DFT results

Within r²SCAN with HSE06 band edges, C on P's site in Ca3Al2P4 (C2/c) (site 8f at 0.16 0.09 0.94, in the growth that favours it most) is found to have a defect formation energy at the valence band maximum (q = +1) of 2.81 eV, a defect formation energy at the valence band maximum (q = 0) of 2.11 eV and a defect formation energy at the valence band maximum (q = -1) of 2.44 eV. Within r²SCAN+rVV10 with HSE06 band edges, a Mg-on-Cd antisite defect in ordered Mg$_{0.5}$Cd$_{0.5}$Te (#8) (Wyckoff site 2a, (x, y, z) = (0.5, 0, 0.5), atomic chemical potentials minimizing the defect formation energy) is found to have a formation energy for E$_F$ in the middle of the band gap of 0.01 eV. Within DFT-HSE06, a SnS$_2$O$_6$F$_2$(001) slab (#14) (terminated by O over O, S, F, O, F and Sn, from the bulk band edges) is found to have an ionization energy of 9.50 eV. Within DFT-HSE06, the (001) surface of NaPTeO5 (P-1) (ending in O over Na, from the bulk band edges) is found to have an ionization energy of 7.69 eV. a NiRhF$_6$(0001) slab (#148) (terminated by half a layer of Ni over 3 F) was studied in DFT-r2SCAN, where its tensile surface stress τ averaged over in-plane directions equals -1.3 N/m. Within DFT-r2SCAN, a cubic silver(I) oxide(111) slab (#224) (terminated by O over 4 Ag, from the bulk band edges) is found to have an ionization energy of 5.15 eV. Within r²SCAN+rVV10, a K$_3$CeP$_2$S$_8$(100) slab (#14) (terminated by P over 2 S) is found to have a height of occupied surface states above the valence-band maximum (VBM) of 0.15 eV and a tensile surface stress τ averaged over in-plane directions of 0.4 N/m. Within r²SCAN with HSE06 band edges, a Zn interstitial in Cs$_3$ZnH$_5$ (#140) (remark: further charges may be stable) is found to have a ZPL energy for hole capture by the -1 charge state of 3.24 eV, a d$_{FC}$ (hole capture, initial charge state -1) of 0.48 eV, an emission peak energy for radiative hole capture in charge state -1 of 2.76 eV and a PL band width W(300 K) for hole capture by the -1 state of 0.50 eV. Within r²SCAN+rVV10 with HSE06 band edges, N on S's site in SnGeS3 (P21/c) (site 4e at 0.05 0.68 0.92) (remark: further charges may be stable) is found to have an E(1-/0) - E$_{VBM}$ of 0.19 eV and an E$_{CBM}$ - E(1-/0) of 1.98 eV. The (110) surface of MgZn3Se4 (I-42m) (ending in MgZnSe2 over Zn2Se2, from the bulk band edges) was studied in DFT-r2SCAN, where its ionization energy equals 5.98 eV. Within DFT-r2SCAN, an apatite-type SVAP(10$\bar{1}$1) slab (terminated by half a layer of O over Sr, O, half a layer of O and SrVO, from the bulk band edges) is found to have an ionization energy of 6.33 eV. Li incorporated on the Sr sublattice in SrAs$_2$O$_6$ (#162) (Δμ at the growth limit of lowest defect ΔH$_f$) was studied in r²SCAN with HSE06 band edges, where its formation energy for E$_F$ in the middle of the band gap equals 0.83 eV.